With DFT (r2SCAN), we obtain for Hf substituting for Ta (3-fold site) in Ta2NbN3 (P-6) (1 in 12) a lattice constant a of 5.221 Å, a lattice constant c of 2.919 Å, a mean distance from the doped site to its 3 nearest neighbours of 2.080 Å and a change in volume per atom of 0.353 %.
With DFT (r2SCAN), we obtain for IrBiS (#198) an energy of formation of -0.4 eV/atom.